1. MgAlSi (P4/nmm), on the lattice of NaAlSi: r²SCAN B0 27 GPa
2. hexagonal MoCrAlC (P6_3mc, No. 186): MACE-MPA-0 (machine-learned potential) B0 182 GPa
3. CdHg4S5 (R3m): MACE-MPA-0 (machine-learned potential) B0 49 GPa
4. tetragonal Cd2SeTe (P-4m2, No. 115): PET-OMAD-S (machine-learned potential) B0 45 GPa
5. monoclinic MnCo2Ni3 (C2/m, No. 12): MACE-MPA-0 (machine-learned potential) B0 178 GPa
6. trigonal Cu2InScO4 (P-3m1, No. 164): GGA-PBE B0 128 GPa
7. tetragonal Ca2CdZnS4 (P4/mmm, No. 123): SevenNet-l3i5 (machine-learned potential) B0 62 GPa
8. AgNiCu2 (R-3m): EAM (force field) B0 115 GPa
9. trigonal Cd3Zn3S5Te (P3m1, No. 156): PET-OMAD-S (machine-learned potential) B0 61 GPa
10. rhombohedral ScGaAl2Se6 (R3, No. 146): MACE-MPA-0 (machine-learned potential) B0 65 GPa
11. L12 Pt3Mn: CHGNet 0.3.0 (machine-learned potential) B0 152 GPa
12. orthorhombic TiCrN2 (Imma, No. 74): PET-OMat-S (machine-learned potential) B0 215 GPa